First-principles data

PBEsol on r²SCAN+rVV10 geometries predicts that a shorted FeCAP made of (001)-oriented Pca21 Hf0.5Zr0.5O2 and Mo(110) electrodes (8 cation planes thick, ordered alloy, bcc Mo strained to fit the film, abrupt single-domain model, polarization counted from cubic fluorite, with 1/2 O removed and 1/2 F added for each outermost cation at its top interface, polarized toward the top interface) (remark: not checked against measurements) has a top-contact Schottky barrier for electrons minus that of the stoichiometric contact of 0.09 eV.
r²SCAN + SOC + Boltzmann transport with a constant relaxation time gives Li2CdGe in Fm-3m (r2SCAN structure) (remark: the same calculation in r2SCAN missed its lab check on Hall coefficients for a constant mean free path; the lattice has imaginary phonons at 295 K in one or more functionals; the mean Hall coefficient's sign depends on the scattering that is assumed) a low-field ordinary Hall constant at 295 K (positive if hole-like) of -2.02 ×10⁻¹⁰ m³/C.
PBEsol on r²SCAN geometries gives the model's 6 W atoms bonded to six W and two O in the electrode in a stack of W(110)/a-Al2O3/W(110) (+6.2 O/nm²) (remark: atoms' shifts narrowly missed their lab check; one small model of the interface; the stack has a lower, rebuilt form) a mean W 4f XPS binding-energy shift (initial-state approximation, referenced to the mean line position inside the electrode) of 0.35 eV, a lowest tungsten 4f core-level binding-energy shift (initial state) from the average over the interior of the electrode of 0.30 eV and a W 4f ΔBE (initial state, max) vs. the electrode-interior average of 0.42 eV.
DFT (r2SCAN) predicts that Co impurity at the Σ7 (21-30)[0001] symmetric tilt grain boundary in hexagonal close-packed Ru (solute at the Ru site with the most free volume, 1 atom per 0.61 nm²) (remark: this method missed its lab check) has a segregation energy relative to a substitutional site in bulk Ru (negative = favorable segregation) of -0.15 eV.